Computed values

Formula, Symmetry, Theory, Result
Ag2CaGa2Mg, "P-3m1, trigonal", r2SCAN, shear modulus 30.8 GPa; modulus of elasticity 78.9 GPa; lateral contraction ratio ν 0.28; mass per unit volume 5.66 g/cc; bulk modulus of elasticity 56.6 GPa; elastic anisotropy (universal index) 0.85
Bi2Mg6Pd, "P-62m, hexagonal", r2SCAN, mean interband ε″ (800–2500 nm) 20